CdNb2O6 [Pbcn]
functional: DFT (PBEsol)
formation energy per atom: -2.45 eV per atom

Pb4CdSe5 [R-3m]
functional: hybrid DFT (HSE06)
formation energy per atom: -0.61 eV per atom

SrMg2P2O8 [R-3]
functional: hybrid DFT (HSE06)
formation energy per atom: -2.87 eV per atom

Ta2Mo4C3 [Cm]
functional: DFT (r2SCAN)
formation energy per atom: -0.33 eV per atom

Mg2Y2Rh4SnSi3 [P-1], P-1 order with 42% unlike pairs
functional: rev-vdW-DF2
remark: doubtful: it includes the strain energy of another functional's geometry
formation energy per atom: -0.62 eV per atom

NiCo2Ga3 [P4/mmm]
functional: SevenNet-0 (machine-learned potential)
remark: doubtful: it relaxed to a cell whose proportions differ from the given one's by over 8%
formation energy per atom: -0.33 eV per atom

CsLiIrCl6 [P312]
functional: DFT-LDA
remark: doubtful: it includes the strain energy of another functional's geometry
formation energy per atom: -1.39 eV per atom

Mg3HgZn2S6 [P1], P1 order with 47% unlike pairs
functional: PET-MAD-S 1.6 (machine-learned potential)
formation energy per atom: -1.20 eV per atom

Hf6ZrTiAs2 [P4/mmm]
functional: hybrid DFT (HSE06)
formation energy per atom: 0.06 eV per atom

Fe3IrSi4 [R3]
functional: PET-OMat-S (machine-learned potential)
formation energy per atom: -0.52 eV per atom

Ca4TaNbO9 [P3c1]
functional: MACE-MPA-0 (machine-learned potential)
formation energy per atom: -3.16 eV per atom

Mg5OSe4 [Immm]
functional: MS2
formation energy per atom: -1.46 eV per atom

CdGeAs2 [Ama2]
functional: DFT (PBEsol)
formation energy per atom: 0.01 eV per atom
experiment: CdGeAs2 (I-42d): formation enthalpy = -64.8 kJ/mol

W2RhAl3 [R-3m]
functional: RPA@r²SCAN
formation energy per atom: -0.31 eV per atom

NiSeTe [P2_13]
functional: BEEF-vdW
formation energy per atom: -0.17 eV per atom

Sc4Ru3Pd [Cmmm]
functional: DFT-LDA
remark: doubtful: it includes the strain energy of another functional's geometry
formation energy per atom: -0.71 eV per atom